SnHf2N MAX phase (space group P63/mmc), element: Sn by r2SCAN, calibrated → isomer shift of ¹¹⁹Sn 1.93 mm/s
SnCu3 (space group P63/mmc), element: Sn by r2SCAN, calibrated → isomer shift of ¹¹⁹Sn 1.61 mm/s